DFT results

diamond cubic silicon (No. 227), interstitial Mn, charge +1, spin 2, about C3v symmetry, nucleus: Mn with 10 Si at 2.40 to 2.78 Å, part of the defect and with the most spin | r²SCAN on HSE06 geometries | site spin magnetisation (Voronoi-cell integration) 3.508 electrons
monoclinic HfO2 (P21/c), interstitial H next to interstitial H, charge +1, spin 1/2, about C1 symmetry, nucleus: Hf with 7 O at 2.06 to 2.25 Å, 3.2 Å from the atom with the most spin | DFT-HSE06 (remark: this charge is never the stable one) | site spin magnetisation (Voronoi-cell integration) 0.154 electrons | s-orbital spin population in the atom's PAW sphere 0.001 electrons | integrated p spin density inside the atomic PAW sphere 0.002 electrons | d-projected spin magnetization within the atom's PAW sphere 0.129 electrons
4H-SiC (P63mc), C on Si's site next to a vacancy of Si, 4H polytype, charge -1, spin 3/2, on the hexagonal site of Si and the quasi-cubic site of Si, about Cs symmetry, nucleus: Si with 4 C at 1.82 to 1.90 Å, 3.79 Å from the atom with the most spin, mean of 2 alike | r²SCAN on HSE06 geometries | site spin magnetisation (Voronoi-cell integration) 0.003 electrons